Computed values

Calculations on cubic K2CoF6 (space group No. 225) with PBEsol (remark: doubtful) yield an E_form of -2.29 eV atom⁻¹. Calculations on orthorhombic C10H4F2O2Se (space group No. 62) with r²SCAN+rVV10 yield an E_form of -0.28 eV atom⁻¹.